Calculated properties

1. SrB<sub>2</sub>PtO<sub>6</sub> in R-3, No. 148, In<sub>B</sub> defect, 1 in 8: DFT-HSE06 substitutional energy 4.43 eV
2. Cd<sub>3</sub>Mg<sub>3</sub>S<sub>5</sub>Se in Pm, No. 6, Al<sub>Mg</sub> defect (site 3 of 3), 1 in 6: DFT-PBEsol substitutional energy 1.95 eV
3. In5AlAs3Sb3 in Pm, Zn substituting for In (site 4 of 5), 1 in 10: DFT-HSE06 substitutional energy 0.66 eV
4. AlNbZrC in P-3m1, No. 164, Ge<sub>Al</sub> defect, 1 in 8: PET-MAD-S 1.6 (machine-learned potential) substitutional energy -0.41 eV
5. VTa<sub>2</sub>O<sub>6</sub> in P4<sub>2</sub>/mnm, No. 136, Si<sub>O</sub> defect (site 1 of 2), 1 in 24: r²SCAN+rVV10 (remark: not the ground state) substitutional energy 8.88 eV
6. Y6RuIn2 in P31m, Ge substituting for In, 1 in 6: TM (remark: doubtful: it includes the strain energy of another functional's geometry) substitutional energy -1.05 eV
7. rock-salt lead selenide, Ni<sub>Pb</sub> defect, 1 in 16: DFT-PBEsol substitutional energy 2.25 eV
8. Zn<sub>6</sub>La<sub>2</sub>Ge<sub>3</sub> in P-62m, No. 189, Al<sub>Zn</sub> defect (7-fold site), 1 in 18: DFT-PBEsol substitutional energy 0.17 eV